AlSbI6 (space group C2/m) by r2SCAN+rVV10 => electron density of states mass 1.2 m_e, effective density of conduction states at 300 K 3.1e+19 per cm³, distance to the next conduction band 0.44 eV, hole mass 3.0 m_e, hole density of states mass 6.2 m_e, effective density of valence states at 300 K 3.9e+20 per cm³
Li2Pb3US6 (space group C2/m) by r2SCAN => electron density of states mass 10 m_e, effective density of conduction states at 300 K 8e+20 per cm³, distance to the next conduction band of its spin 0.01 eV, hole mass 7.1 m_e, hole density of states mass 4.1 m_e, effective density of valence states at 300 K 2.1e+20 per cm³
CsCaIrCl6 (space group P312) by r2SCAN+rVV10 => electron density of states mass 10 m_e, effective density of conduction states at 300 K 8.3e+20 per cm³, distance to the next conduction band 0.01 eV, hole mass 10 m_e, hole density of states mass 16 m_e, effective density of valence states at 300 K 1.5e+21 per cm³
K6SrBr8 (space group Fm-3m) by r2SCAN+rVV10 => electron density of states mass 0.39 m_e, effective density of conduction states at 300 K 6.2e+18 per cm³, distance to the next conduction band 0.91 eV, hole mass 4.7 m_e, hole density of states mass 7.8 m_e, effective density of valence states at 300 K 5.5e+20 per cm³
melilite-type Pb2ZnSi2O7 by r2SCAN => electron density of states mass 0.39 m_e, effective density of conduction states at 300 K 6.1e+18 per cm³, distance to the next conduction band 1.27 eV, hole mass 3.8 m_e, hole density of states mass 3.7 m_e, effective density of valence states at 300 K 1.8e+20 per cm³
K3NdDy2O6 (space group C2/m) by r2SCAN => electron density of states mass 1.4 m_e, effective density of conduction states at 300 K 4.2e+19 per cm³, distance to the next conduction band 0.71 eV, hole mass 2.7 m_e, hole density of states mass 4.9 m_e, effective density of valence states at 300 K 2.7e+20 per cm³
KPbScCl6 (space group P-31c) by r2SCAN+rVV10 => electron density of states mass 37 m_e, effective density of conduction states at 300 K 5.6e+21 per cm³, distance to the next conduction band 0.00 eV, hole mass 11 m_e, hole density of states mass 16 m_e, effective density of valence states at 300 K 1.6e+21 per cm³
FrNpTe2 (space group P6_3/mmc) by r2SCAN+rVV10 => electron density of states mass 0.65 m_e, effective density of conduction states at 300 K 1.3e+19 per cm³, distance to the next conduction band of its spin 0.17 eV, distance to the conduction bottom of the other spin 0.42 eV, hole mass 0.78 m_e, hole density of states mass 0.58 m_e
CaCd3O4 (space group Pm-3m) by r2SCAN => electron density of states mass 0.17 m_e, effective density of conduction states at 300 K 1.8e+18 per cm³, distance to the next conduction band 3.78 eV, hole mass 1.0 m_e, hole density of states mass 2.9 m_e, effective density of valence states at 300 K 1.3e+20 per cm³
C12H12N2 (space group P-1) by r2SCAN+rVV10 => electron density of states mass 3.6 m_e, effective density of conduction states at 300 K 1.7e+20 per cm³, distance to the next conduction band 0.06 eV, hole mass 11 m_e, hole density of states mass 12 m_e, effective density of valence states at 300 K 1.1e+21 per cm³
Gd3CI3 (space group P2_1/m) by r2SCAN+rVV10 => electron density of states mass 2.7 m_e, effective density of conduction states at 300 K 1.1e+20 per cm³, distance to the next conduction band of its spin 0.38 eV, hole mass 0.64 m_e, hole density of states mass 4.2 m_e, effective density of valence states at 300 K 2.2e+20 per cm³
MgGeTe2 (space group R-3m) by r2SCAN+rVV10 => electron density of states mass 0.68 m_e, effective density of conduction states at 300 K 1.4e+19 per cm³, distance to the next conduction band 2.54 eV, hole mass 0.68 m_e, hole density of states mass 1.3 m_e, effective density of valence states at 300 K 3.9e+19 per cm³
NaY2US6 (space group R3) by r2SCAN+rVV10 => electron density of states mass 9.6 m_e, effective density of conduction states at 300 K 7.4e+20 per cm³, distance to the next conduction band of its spin 0.02 eV, distance to the conduction bottom of the other spin 0.45 eV, hole density of states mass 26 m_e, effective density of valence states at 300 K 3.4e+21 per cm³
K2PbHfTe4 (space group P2/m) by r2SCAN+rVV10 => electron density of states mass 1.7 m_e, effective density of conduction states at 300 K 5.7e+19 per cm³, distance to the next conduction band 1.02 eV, hole mass 0.46 m_e, hole density of states mass 0.58 m_e, effective density of valence states at 300 K 1.1e+19 per cm³
CuInSeS (space group I212121) by r2SCAN => electron density of states mass 0.054 m_e, effective density of conduction states at 300 K 3.1e+17 per cm³, distance to the next conduction band 1.88 eV, hole mass 0.90 m_e, hole density of states mass 1.3 m_e, effective density of valence states at 300 K 3.8e+19 per cm³
RbKNiH6 (space group P3m1) by r2SCAN+rVV10 => electron density of states mass 3.2 m_e, effective density of conduction states at 300 K 1.5e+20 per cm³, distance to the next conduction band 1.01 eV, hole mass 1.9 m_e, hole density of states mass 3.3 m_e, effective density of valence states at 300 K 1.5e+20 per cm³
Rb3Li2HgF9 (space group P-3m1) by r2SCAN => electron density of states mass 4.2 m_e, effective density of conduction states at 300 K 2.2e+20 per cm³, distance to the next conduction band of its spin 0.07 eV, hole mass 6.2 m_e, hole density of states mass 9.2 m_e, effective density of valence states at 300 K 7e+20 per cm³
AgAuAl2Te4 (space group I-42m) by r2SCAN+rVV10 => electron density of states mass 0.12 m_e, effective density of conduction states at 300 K 1.1e+18 per cm³, distance to the next conduction band 0.96 eV, hole mass 0.50 m_e, hole density of states mass 1.1 m_e, effective density of valence states at 300 K 2.9e+19 per cm³
alpha-Hg2MoO4 (space group C2/c) by r2SCAN+rVV10 => electron density of states mass 2.6 m_e, effective density of conduction states at 300 K 1e+20 per cm³, distance to the next conduction band 0.00 eV, hole mass 0.66 m_e, hole density of states mass 1.1 m_e, effective density of valence states at 300 K 2.8e+19 per cm³
Sr3SmRhO6 (space group R-3c) by r2SCAN => electron density of states mass 12 m_e, effective density of conduction states at 300 K 1e+21 per cm³, distance to the next conduction band 0.00 eV, hole mass 4.3 m_e, hole density of states mass 8.0 m_e, effective density of valence states at 300 K 5.7e+20 per cm³
C11H12O3 (space group C2) by r2SCAN+rVV10 => electron density of states mass 7.3 m_e, effective density of conduction states at 300 K 4.9e+20 per cm³, distance to the next conduction band 0.01 eV, hole mass 8.5 m_e, hole density of states mass 5.2 m_e, effective density of valence states at 300 K 3e+20 per cm³
C24H26Cr (space group P-1) by r2SCAN+rVV10 => electron density of states mass 11 m_e, effective density of conduction states at 300 K 8.8e+20 per cm³, distance to the next conduction band of its spin 0.37 eV, hole mass 18 m_e, hole density of states mass 11 m_e, effective density of valence states at 300 K 9.3e+20 per cm³
K2BaNpO5 (space group Immm) by r2SCAN => electron density of states mass 7.1 m_e, effective density of conduction states at 300 K 4.8e+20 per cm³, distance to the next conduction band of its spin 0.01 eV, hole density of states mass 27 m_e, effective density of valence states at 300 K 3.5e+21 per cm³, distance to the next valence band of its spin 0.61 eV
TlO(OH) (space group Pmn2_1) by r2SCAN => electron density of states mass 0.21 m_e, effective density of conduction states at 300 K 2.3e+18 per cm³, distance to the next conduction band 4.47 eV, hole mass 2.4 m_e, hole density of states mass 5.2 m_e, effective density of valence states at 300 K 3e+20 per cm³
CsZnUTe3 (space group Cmcm) by r2SCAN+rVV10 => electron density of states mass 0.60 m_e, effective density of conduction states at 300 K 1.2e+19 per cm³, distance to the next conduction band of its spin 0.14 eV, distance to the conduction bottom of the other spin 0.27 eV, hole mass 1.6 m_e, hole density of states mass 2.3 m_e
C20H18Cr (space group P21/c) by r2SCAN+rVV10 => electron density of states mass 12 m_e, effective density of conduction states at 300 K 1.1e+21 per cm³, distance to the next conduction band of its spin 0.22 eV, hole density of states mass 14 m_e, effective density of valence states at 300 K 1.4e+21 per cm³, distance to the next valence band of its spin 1.56 eV
C5H3N3 (space group P212121) by r2SCAN+rVV10 => electron density of states mass 11 m_e, effective density of conduction states at 300 K 8.9e+20 per cm³, distance to the next conduction band 0.00 eV, hole mass 16 m_e, hole density of states mass 9.9 m_e, effective density of valence states at 300 K 7.8e+20 per cm³
NaTlFe2Br8 (space group C2/m) by r2SCAN+U+rVV10 => electron density of states mass 24 m_e, effective density of conduction states at 300 K 3e+21 per cm³, distance to the next conduction band of its spin 0.00 eV, hole mass 6.8 m_e, hole density of states mass 7.0 m_e, effective density of valence states at 300 K 4.7e+20 per cm³
Ba2CaS3 (space group Immm) by r2SCAN+rVV10 => electron density of states mass 0.70 m_e, effective density of conduction states at 300 K 1.5e+19 per cm³, distance to the next conduction band 0.66 eV, hole mass 0.94 m_e, hole density of states mass 2.4 m_e, effective density of valence states at 300 K 9.3e+19 per cm³
Cs2NaYbBr6 (space group Fm-3m) by r2SCAN+rVV10 => electron density of states mass 9.3 m_e, effective density of conduction states at 300 K 7.1e+20 per cm³, distance to the next conduction band of its spin 4.86 eV, hole mass 2.0 m_e, hole density of states mass 5.6 m_e, effective density of valence states at 300 K 3.3e+20 per cm³
Sr2GeP2 (space group P2_1/c) by r2SCAN+rVV10 => electron density of states mass 1.5 m_e, effective density of conduction states at 300 K 4.4e+19 per cm³, distance to the next conduction band 0.15 eV, hole mass 1.2 m_e, hole density of states mass 1.8 m_e, effective density of valence states at 300 K 6e+19 per cm³
LiAg2AlF6 (space group Fm-3m) by r2SCAN => electron density of states mass 0.48 m_e, effective density of conduction states at 300 K 8.4e+18 per cm³, distance to the next conduction band 3.09 eV, hole mass 4.2 m_e, hole density of states mass 27 m_e, effective density of valence states at 300 K 3.5e+21 per cm³